Simulation summary

With r2SCAN meta-GGA, we obtain for LaMoN₃ (space group I23) (ISPIN = 1) a D_calc of 7.06 g/cm^3 and an atomization energy per atom of 5.83 eV atom⁻¹.

With r2SCAN+U+rVV10, we obtain for W₃O₈ (space group Cmmm) a D_calc of 7.63 g/cm^3 and a DOS at E_F of 0.079 per eV per atom.

Calculations on Ga₂AlSbTe₆ (space group R3̄m) with r2SCAN+rVV10 yield a D_calc of 6.05 g/cm^3, an energy above the lowest-energy combination of other phases of 132 meV atom⁻¹, an atomization energy per atom of 2.99 eV atom⁻¹ and a DOS at E_F of 0.34 per eV per atom.

With r2SCAN meta-GGA, we obtain for KScIn₂F₆ (space group Fm3̄m) a D_calc of 3.89 g/cm^3, an energy above the lowest-energy combination of other phases of 138 meV atom⁻¹ and an atomization energy per atom of 4.46 eV atom⁻¹.

Calculations on Lu₂TiO₅ (space group Pnma) with r2SCAN+U yield a D_calc of 8.07 g/cm^3.

Calculations on AlCrO₄F (space group P6₃/mmc) with r2SCAN+rVV10 yield a D_calc of 2.93 g/cm^3, an energy above the lowest-energy combination of other phases of 17 meV atom⁻¹ and an atomization energy per atom of 5.33 eV atom⁻¹.

As measured, ScP (Fm-3m) has a density of 3.28 g/cm³ (X-ray) and a cohesive energy of 1062 kJ/mol (heats of formation). With r2SCAN+rVV10, we obtain for ScP (space group P63/mmc) a D_calc of 2.76 g/cm^3, an energy above the lowest-energy combination of other phases of 255 meV atom⁻¹, an atomization energy per atom of 5.33 eV atom⁻¹ and a DOS at E_F of 0.05 per eV per atom.

With r2SCAN+rVV10, we obtain for Hf₃S₅ (space group P2₁) a D_calc of 6.99 g/cm^3, an energy above the lowest-energy combination of other phases of 8 meV atom⁻¹, an atomization energy per atom of 6.22 eV atom⁻¹ and a DOS at E_F of 0.40 per eV per atom.

In experiments on InSbO4 (tetragonal, P42/mnm), the density is 6.89 g/cm³ (calculated from lattice parameters). Calculations on InSbO4 (space group Pbcn) (no spin) with r2SCAN meta-GGA yield a D_calc of 6.85 g/cm^3 and an atomization energy per atom of 4.44 eV atom⁻¹.

With GGA-PBEsol, we obtain for Fe₅Ni₅Si₆ (space group Amm2) a D_calc of 7.03 g/cm^3, an energy above the lowest-energy combination of other phases of 94 meV atom⁻¹ and a DOS at E_F of 0.53 per eV per atom.

Calculations on Pd₈Si (space group Cmmm) with r2SCAN meta-GGA yield a D_calc of 10.78 g/cm^3, an energy above the lowest-energy combination of other phases of 9 meV atom⁻¹, an atomization energy per atom of 4.43 eV atom⁻¹ and a DOS at E_F of 0.86 per eV per atom.

Calculations on AuAl₅Si₄ (space group Amm2) with r2SCAN meta-GGA yield a D_calc of 3.96 g/cm^3, an atomization energy per atom of 4.10 eV atom⁻¹ and a DOS at E_F of 0.184 per eV per atom.

With r2SCAN+U, we obtain for Ti₂GeO₅ (space group P3̄) a D_calc of 3.99 g/cm^3 and an energy above the lowest-energy combination of other phases of 92 meV atom⁻¹.

With r2SCAN meta-GGA, we obtain for K₁₄(Se₃)(PO₄)₄ (space group P1) a D_calc of 2.79 g/cm^3 and an atomization energy per atom of 4.28 eV atom⁻¹.

With r2SCAN+rVV10, we obtain for LiCoTaS₃ (space group P3m1) a D_calc of 5.89 g/cm^3, an energy above the lowest-energy combination of other phases of 52 meV atom⁻¹ and an atomization energy per atom of 5.12 eV atom⁻¹.

Calculations on MoPt2-type CrNi2 (space group Immm) with GGA-PBEsol yield a D_calc of 8.90 g/cm^3, an energy above the lowest-energy combination of other phases of -22 meV atom⁻¹ and a DOS at E_F of 1.02 per eV per atom.